Computed values

We ran transition-state theory on HSE06-D3(BJ)//r²SCAN+rVV10 with a CCSD(T) cluster correction on the reaction O-H* + SiF4 → O-SiF3* + HF (first ligand exchange) on SiO2(101) (α-cristobalite, 4.9 single silanols/nm²) (A_cell = 1.63 nm²) (remark: r2SCAN+rVV10 missed its lab check on barriers) and found that its log10 of the rate constant of crossing the barrier in s⁻¹ (from the adsorbed state, 300 °C) is 2.7 and its log10 of the rate constant of crossing the barrier in s⁻¹ (from the adsorbed state, 400 °C) is 3.9.